Calculated properties

Crystal; Space group; System; Theory; Remark; Isotropic hyperfine interaction parameter for tantalum-181 [MHz]
monoclinic hafnium oxide; P2₁/c, #14; complex of a Ta atom occupying a Hf lattice site and a Mg atom occupying a Hf lattice site, charge 0, spin 1/2, about C1 symmetry, nucleus: Ta with 7 O at 1.88 to 2.27 Å, part of the defect, 3.72 Å from the atom with the most spin; PBEsol on HSE06 geometries; "transition-metal guests' couplings missed their lab check; this charge is never the stable one; the PAW potential made test molecules' isotropic parts too large; the isotropic part lacks core polarization"; -3.58
HfZrO4; Pc; Ta on Hf's site, polar orthorhombic phase, Hf and Zr in alternate (001) planes, charge 0, spin 1/2, about C1 symmetry, nucleus: Ta with 7 O at 2.03 to 2.27 Å, part of the defect and with the most spin; DD-PBE0 on HSE06 geometries; "transition-metal guests' couplings missed their lab check; much of the isotropic part may be the PAW potential's error; the PAW potential made test molecules' isotropic parts too large; the orbital term is left out, and may be large; the isotropic part lacks core polarization"; -530